Relaxed structures from a DFT study of Hf (P63/mmc); in tension along [10-10]

They can include metastable forms, forms that only their symmetry keeps from distorting, and reference structures, such as a clean host or a free molecule. Many lattices were held, and may come from another functional.

The crystal (Hf), relaxed in r2SCAN with its tensile strain held at 1% and its other strains free:
{"group": "Cmcm", "cell": {"a": 3.185, "b": 5.588, "c": 5.024}, "sites": [["Hf", "4c", 0, 0.3348, 0.25]]}

The crystal (Hf), relaxed in r2SCAN with its tensile strain held at 2.5% and its other strains free:
{"group": "Cmcm", "cell": {"a": 3.172, "b": 5.671, "c": 5.005}, "sites": [["Hf", "4c", 0, 0.1629, 0.75]]}

The crystal (Hf), relaxed in r2SCAN with its tensile strain held at 5% and its other strains free:
{"group": "Cmcm", "cell": {"a": 3.153, "b": 5.809, "c": 4.968}, "sites": [["Hf", "4c", 0, 0.1597, 0.75]]}

The crystal (Hf), relaxed in r2SCAN with its tensile strain held at 7.5% and its other strains free:
{"group": "Cmcm", "cell": {"a": 3.136, "b": 5.947, "c": 4.924}, "sites": [["Hf", "4c", 0, 0.343, 0.25]]}

The crystal (Hf), relaxed in r2SCAN with its tensile strain held at 10% and its other strains free:
{"group": "Cmcm", "cell": {"a": 3.12, "b": 6.086, "c": 4.87}, "sites": [["Hf", "4c", 0, 0.1553, 0.75]]}

The crystal (Hf), relaxed in r2SCAN with its tensile strain held at 12.5% and its other strains free:
{"group": "Cmcm", "cell": {"a": 3.107, "b": 6.224, "c": 4.802}, "sites": [["Hf", "4c", 0, 0.1546, 0.75]]}

The crystal (Hf), relaxed in r2SCAN with its tensile strain held at 15% and its other strains free:
{"group": "Cmcm", "cell": {"a": 3.099, "b": 6.362, "c": 4.736}, "sites": [["Hf", "4c", 0, 0.3462, 0.25]]}

The crystal (Hf), relaxed in r2SCAN with its tensile strain held at 17.5% and its other strains free:
{"group": "Cmcm", "cell": {"a": 3.093, "b": 6.5, "c": 4.667}, "sites": [["Hf", "4c", 0, 0.3466, 0.25]]}

The crystal (Hf), relaxed in r2SCAN with its tensile strain held at 20% and its other strains free:
{"group": "Cmcm", "cell": {"a": 3.092, "b": 6.639, "c": 4.6}, "sites": [["Hf", "4c", 0, 0.3473, 0.25]]}

The crystal (Hf), relaxed in r2SCAN with its tensile strain held at 25% and its other strains free:
{"group": "Cmcm", "cell": {"a": 3.091, "b": 6.915, "c": 4.458}, "sites": [["Hf", "4c", 0, 0.3492, 0.25]]}

The crystal (Hf), relaxed in r2SCAN with its tensile strain held at 27.5% and its other strains free:
{"group": "Cmcm", "cell": {"a": 3.092, "b": 7.054, "c": 4.376}, "sites": [["Hf", "4c", 0, 0.3505, 0.25]]}

The crystal (Hf), relaxed in r2SCAN with its tensile strain held at 22.5% and its other strains free:
{"group": "Cmcm", "cell": {"a": 3.09, "b": 6.777, "c": 4.531}, "sites": [["Hf", "4c", 0, 0.1519, 0.75]]}

The crystal (Hf), relaxed in PBEsol with its tensile strain held at 1% and its other strains free:
{"group": "Cmcm", "cell": {"a": 3.15, "b": 5.526, "c": 4.981}, "sites": [["Hf", "4c", 0, 0.3346, 0.75]]}

The crystal (Hf), relaxed in PBEsol with its tensile strain held at 2.5% and its other strains free:
{"group": "Cmcm", "cell": {"a": 3.138, "b": 5.608, "c": 4.961}, "sites": [["Hf", "4c", 0, 0.1633, 0.75]]}

The crystal (Hf), relaxed in PBEsol with its tensile strain held at 5% and its other strains free:
{"group": "Cmcm", "cell": {"a": 3.119, "b": 5.745, "c": 4.921}, "sites": [["Hf", "4c", 0, 0.3399, 0.25]]}

The crystal (Hf), relaxed in PBEsol with its tensile strain held at 7.5% and its other strains free:
{"group": "Cmcm", "cell": {"a": 3.1, "b": 5.882, "c": 4.875}, "sites": [["Hf", "4c", 0, 0.3419, 0.25]]}

The crystal (Hf), relaxed in PBEsol with its tensile strain held at 10% and its other strains free:
{"group": "Cmcm", "cell": {"a": 3.083, "b": 6.018, "c": 4.81}, "sites": [["Hf", "4c", 0, 0.3428, 0.25]]}

The crystal (Hf), relaxed in PBEsol with its tensile strain held at 12.5% and its other strains free:
{"group": "Cmcm", "cell": {"a": 3.072, "b": 6.155, "c": 4.744}, "sites": [["Hf", "4c", 0, 0.3433, 0.25]]}

The crystal (Hf), relaxed in PBEsol with its tensile strain held at 15% and its other strains free:
{"group": "Cmcm", "cell": {"a": 3.063, "b": 6.292, "c": 4.684}, "sites": [["Hf", "4c", 0, 0.3444, 0.25]]}

The crystal (Hf), relaxed in PBEsol with its tensile strain held at 17.5% and its other strains free:
{"group": "Cmcm", "cell": {"a": 3.058, "b": 6.429, "c": 4.622}, "sites": [["Hf", "4c", 0, 0.345, 0.75]]}

The crystal (Hf), relaxed in PBEsol with its tensile strain held at 20% and its other strains free:
{"group": "Cmcm", "cell": {"a": 3.055, "b": 6.565, "c": 4.559}, "sites": [["Hf", "4c", 0, 0.1541, 0.75]]}

The crystal (Hf), relaxed in PBEsol with its tensile strain held at 25% and its other strains free:
{"group": "Cmcm", "cell": {"a": 3.055, "b": 6.839, "c": 4.42}, "sites": [["Hf", "4c", 0, 0.3485, 0.25]]}

The crystal (Hf), relaxed in PBEsol with its tensile strain held at 27.5% and its other strains free:
{"group": "Cmcm", "cell": {"a": 3.057, "b": 6.976, "c": 4.34}, "sites": [["Hf", "4c", 0, 0.1496, 0.75]]}

The crystal (Hf), relaxed in PBEsol with its tensile strain held at 22.5% and its other strains free:
{"group": "Cmcm", "cell": {"a": 3.054, "b": 6.702, "c": 4.492}, "sites": [["Hf", "4c", 0, 0.347, 0.75]]}

The crystal (Hf), relaxed in RPBE with its tensile strain held at 1% and its other strains free:
{"group": "Cmcm", "cell": {"a": 3.222, "b": 5.652, "c": 5.092}, "sites": [["Hf", "4c", 0, 0.3346, 0.25]]}

The crystal (Hf), relaxed in RPBE with its tensile strain held at 2.5% and its other strains free:
{"group": "Cmcm", "cell": {"a": 3.209, "b": 5.736, "c": 5.073}, "sites": [["Hf", "4c", 0, 0.1634, 0.25]]}

The crystal (Hf), relaxed in RPBE with its tensile strain held at 5% and its other strains free:
{"group": "Cmcm", "cell": {"a": 3.191, "b": 5.876, "c": 5.035}, "sites": [["Hf", "4c", 0, 0.3395, 0.25]]}

The crystal (Hf), relaxed in RPBE with its tensile strain held at 7.5% and its other strains free:
{"group": "Cmcm", "cell": {"a": 3.174, "b": 6.016, "c": 4.99}, "sites": [["Hf", "4c", 0, 0.1582, 0.75]]}

The crystal (Hf), relaxed in RPBE with its tensile strain held at 10% and its other strains free:
{"group": "Cmcm", "cell": {"a": 3.158, "b": 6.155, "c": 4.934}, "sites": [["Hf", "4c", 0, 0.3433, 0.25]]}

The crystal (Hf), relaxed in RPBE with its tensile strain held at 12.5% and its other strains free:
{"group": "Cmcm", "cell": {"a": 3.145, "b": 6.295, "c": 4.866}, "sites": [["Hf", "4c", 0, 0.156, 0.75]]}

The crystal (Hf), relaxed in RPBE with its tensile strain held at 15% and its other strains free:
{"group": "Cmcm", "cell": {"a": 3.137, "b": 6.435, "c": 4.802}, "sites": [["Hf", "4c", 0, 0.1555, 0.25]]}

The crystal (Hf), relaxed in RPBE with its tensile strain held at 17.5% and its other strains free:
{"group": "Cmcm", "cell": {"a": 3.133, "b": 6.575, "c": 4.738}, "sites": [["Hf", "4c", 0, 0.3449, 0.25]]}

The crystal (Hf), relaxed in RPBE with its tensile strain held at 20% and its other strains free:
{"group": "Cmcm", "cell": {"a": 3.128, "b": 6.715, "c": 4.677}, "sites": [["Hf", "4c", 0, 0.1538, 0.75]]}

The crystal (Hf), relaxed in RPBE with its tensile strain held at 25% and its other strains free:
{"group": "Cmcm", "cell": {"a": 3.125, "b": 6.995, "c": 4.536}, "sites": [["Hf", "4c", 0, 0.152, 0.75]]}

The crystal (Hf), relaxed in RPBE with its tensile strain held at 22.5% and its other strains free:
{"group": "Cmcm", "cell": {"a": 3.126, "b": 6.855, "c": 4.608}, "sites": [["Hf", "4c", 0, 0.153, 0.25]]}
